Computed values

NaCdPO4 [Pnma]; r2SCAN shifted to the HSE06 gap; refractive index for 589 nm light polarised parallel to the a-axis: 1.67; index of refraction along b at a wavelength of 589 nm: 1.67; refractive index at 589 nm for light polarized along c: 1.65
C₈H₆Cl₄CuN₄ [#14]; r2SCAN+rVV10 shifted to the HSE06 gap; refractive index at 589 nm nearly normal to the bc plane: 1.67; principal refractive index at 589 nm (axis inclined 5° to c): 1.90; index of refraction along b at a wavelength of 589 nm: 1.99